Computed values

AlLiI₄ (space group I-4); LDA (remark: doubtful); directionally averaged hole effective mass (harmonic mean) 1.193 m_e
Bi₂CaSrB₂S₈ (space group Cm); HLE17 (remark: doubtful); directionally averaged hole effective mass (harmonic mean) 0.872 m_e
InLuLaF₇ (space group Amm2); BEEF-vdW (remark: doubtful); directionally averaged hole effective mass (harmonic mean) 5.034 m_e
Rb₆OTe₂ (space group P-3m1); r2SCAN (remark: doubtful); directionally averaged hole effective mass (harmonic mean) 5.288 m_e